DFT results

formula	space group	method	remark	enthalpy of mixing ΔH_mix from the Pnma end members TiIr2 and TiCo2 [meV per atom]
Ti4Co5Ir3	Pm	DFT (r2SCAN)	doubtful: it includes the strain energy of another functional's geometry	59.79